DFT results

formula; space group; theory; effective mass of holes in the a direction [m_0]; m*h,b [m_0]
rubidium platinum oxide (Rb4PtO4); #12; r2SCAN; 10; 18